Computed values

A Zn atom (neighbours O at 1.84, 1.86, 2.07 and 2.13 Å; nearest metal Zn at 3.13 Å; 2.41 Å from the defect) at interstitial H (charge +1; as a hydroxyl; nearest metals Zn at 2.4 Å, Zn at 2.5 Å, In at 2.7 Å, Ga at 3.5 Å and In at 3.6 Å) in low-density a-InGaZnO4 (ρ = 5.24 g/cm³) was studied in LAK on r2SCAN geometries (remark: such values missed their lab check; a learned potential made the glass), where its C_Q(⁶⁷Zn) equals -34.1 MHz and its EFG asymmetry parameter η equals 0.43.